Simulation summary

crystal  symmetry  functional  result
Ge1 Rb2 Te4 U1  P2/m, No. 10  r²SCAN+rVV10  m*h,b 0.35 m_0; effective hole mass mh parallel to [101] 11 m_0
I6 Mn1 Np1  P-31m, No. 162  hybrid DFT (HSE06)  computed electronic band gap 1.95 eV
Cl6 In2 Li1 Sc1  Fm-3m, No. 225  r²SCAN+rVV10  3d-projected electron count per Sc site in the occupied bands 1.5; 5s-projected electron count per In site in the occupied bands 2.0; In 5s-band center vs. VBM (occupied states) -1.65 eV; 5p-projected electron count per In site in the occupied bands 0.6; 3p-projected electron count per Cl site in the occupied bands 5.5; Cl 3p-band center vs. VBM (occupied states) -2.26 eV
Na1 Rb3 S8 U3  R-3m, No. 166  r²SCAN+rVV10  formation energy relative to the convex hull 27 meV atom⁻¹; E_coh 4.79 eV atom⁻¹; D_calc 4.78 g/cm3; spin-orbit-corrected formation energy per atom -1.713 eV atom⁻¹
Y7Mg  Fm-3m  DFT (r2SCAN)  plasma energy ħω_p 2.32 eV; rms band velocity at the Fermi level 2.10 ×10⁵ m/s; ρλ 21.4 ×10⁻¹⁶ Ω m²
C15 NaPt2  Fd-3m  DFT (r2SCAN)  incompressibility 140 GPa
Lu1 Na1 O3 Pd1  C2/m, No. 12  DFT (r2SCAN)  r2SCAN gap without SOC 0.95 eV
SrRu2Sn2B  P4/mmm  DFT (r2SCAN)  plasma energy ħω_p 3.13 eV; rms band velocity at the Fermi level 4.74 ×10⁵ m/s; ρλ 26.2 ×10⁻¹⁶ Ω m²; min. plasma freq. 2.94 eV; maximum Drude plasma frequency 3.49 eV; ρλ product along the best axis 22.6 ×10⁻¹⁶ Ω m²
Br1 Cl2 Cs1 Li2  Cmcm, No. 63  r²SCAN+rVV10  m*h,b 1.4 m_0; hole effective mass along the a axis 2.9 m_0; hole effective mass along the c axis 6.2 m_0
Ca3MnO4  C2/m  r²SCAN+U shifted to the HSE06 gap  refractive index n (λ → ∞) 1.88; high-frequency dielectric constant ε∞ 3.53; n at 589 nm 1.91; long-wavelength birefringence 0.006; birefringence at 589 nm 0.007; Abbe coefficient 39
K2 Np3 O12 Zn1  C2/m, No. 12  DFT (r2SCAN)  total spin mag. moment incl. SO coupling 0.95 μB per formula unit
KCu2H3S2O10  C2/m  DFT (r2SCAN)  C44 34.2 GPa; C55 40.7 GPa; C66 30.6 GPa; C15 27.8 GPa; C25 0.3 GPa; C35 7.3 GPa
Sn3Bi  Immm  r²SCAN+rVV10  plasma energy ħω_p 8.85 eV; rms band velocity at the Fermi level 13.3 ×10⁵ m/s; ρλ 8.71 ×10⁻¹⁶ Ω m²; min. plasma freq. 8.66 eV; maximum Drude plasma frequency 9.03 eV; ρλ product along the best axis 8.03 ×10⁻¹⁶ Ω m²
Au2 Cu3 Pt2  C2/m, No. 12  DFT (r2SCAN)  mean imaginary dielectric constant ε₂ due to interband transitions at wavelengths of 800 to 2500 nm 39
K1 Mn1 Np1 Se3  P2_1/m, No. 11  r²SCAN+rVV10  Vzz(K) 0.69 ×10²¹ V/m²; electric field gradient asymmetry η at the potassium nucleus 0.85; K NQCC (absolute value) 1.00 MHz; max. NQR freq. (K) 0.559 MHz; Vzz(Mn) -2.37 ×10²¹ V/m²; electric field gradient asymmetry η at the manganese nucleus 0.68
C8H8OS2  P-1, No. 2  r²SCAN+rVV10  electron density-of-states effective mass 11 m_0; conduction-band effective DOS at 300 K 9.5e+20 cm⁻³; energy distance from the lowest conduction band to the next 0.00 eV; hole mass 4.9 m_0; m*_DOS,h 4.4 m_0; effective density of states in the valence band at 300 K 2.3e+20 cm⁻³
Ag3 Pd5  Fmmm, No. 69  DFT (r2SCAN)  mean atomic volume 15.7 A^3/atom
F6 Ga2 Ti1  C2/m, No. 12  r²SCAN+U+rVV10  computed minimum vertical gap between the valence and conduction bands 2.55 eV
Sc2ZrPdCu2Al3  Amm2  DFT (r2SCAN)  G-modulus 52.9 GPa; Young's modulus (Y) 138 GPa; Poisson's ratio 0.30; D_calc 5.39 g/cm3; bulk modulus 117 GPa; universal anisotropy index A^U 0.73
P4 Sr3  Fdd2, No. 43  r²SCAN+rVV10  G-modulus 30.4 GPa; Young's modulus (Y) 75.2 GPa; Poisson's ratio 0.24; D_calc 3.56 g/cm3; bulk modulus 48.0 GPa; universal anisotropy index A^U 0.05
Br1 F1 Hg3  Imm2, No. 44  r²SCAN+rVV10  ⟨V_Bader⟩(Hg) 29.4 Å^3; ⟨V_Bader⟩(Br) 31.0 Å^3; ⟨V_Bader⟩(F) 13.9 Å^3
HfTi2Mo  Immm  DFT (r2SCAN)  incompressibility 131 GPa
Ag4Au3Zn  C2/m  DFT (r2SCAN)  interband ε2 at 0.5 eV 61; interband ε2 at 0.75 eV 30; interband ε2 at 1 eV 25; interband ε2 at 1.25 eV 18; interband ε2 at 1.5 eV 10; interband ε2 at 2 eV 4.6
monoclinic potassium tetrafluoroargentate(II)  -  DFT (r2SCAN)  3p-projected electron count per K site in the occupied bands 6.0; K 3p-band center vs. VBM (occupied states) -11.20 eV; 4d-projected electron count per Ag site in the occupied bands 9.3; Ag 4d-band center vs. VBM (occupied states) -2.53 eV; 2p-projected electron count per F site in the occupied bands 5.7; F 2p-band center vs. VBM (occupied states) -2.74 eV
Gd3In5O12  Ia-3d  DFT (r2SCAN)  nearest-neighbour bond length d(In–O) 2.04 angstrom; nearest-neighbour bond length d(Gd–O) 2.45 angstrom
N5 Nb4  I4/m, No. 87  DFT (r2SCAN)  Vzz(Nb) 1.77 ×10²¹ V/m²; electric field gradient asymmetry η at the niobium nucleus 0.79; Nb NQCC (absolute value) 13.7 MHz; max. NQR freq. (Nb) 2.16 MHz
Co2 Fe1 In1 N1  P4/mmm, No. 123  DFT (r2SCAN)  incompressibility 203 GPa
Ba3 In2 O9 W1  P-3m1, No. 164  DFT (r2SCAN)  C11 243 GPa; C12 92.0 GPa; C13 89.1 GPa; C33 256 GPa; C44 74.5 GPa; C14 2.7 GPa
Ga2 Ir1 Rh1 Sr1  I-4m2, No. 119  DFT (r2SCAN)  nearest-neighbour bond length d(Ir–Ga) 2.46 angstrom; nearest-neighbour bond length d(Rh–Ga) 2.46 angstrom; nearest-neighbour bond length d(Sr–Rh) 3.34 angstrom
C16H20O3S  Cc, No. 9  r²SCAN+rVV10  nearest-neighbour bond length d(H–O) 0.98 angstrom; nearest-neighbour bond length d(C–H) 1.08 angstrom; nearest-neighbour bond length d(C–O) 1.34 angstrom; shortest C–C distance 1.37 angstrom; nearest-neighbour bond length d(O–S) 1.45 angstrom
B4 Hf1 Ru1  Cmmm, No. 65  DFT (r2SCAN)  interband ε2 at 3 eV 16; interband ε2 at 5 eV 10
Al4 Fe7 Ge6  Im-3m, No. 229  DFT (r2SCAN)  color coordinate L* 79; a* -3; b* (CIELAB color) 4; C*ab 5